DFT results

Task: estimate the HSE result for the F(i) defect in YAl3N4 [Cm, monoclinic] (chemically ordered alloy).
Answer: closest fluorine–aluminum distance, charge state -1 1.96 Å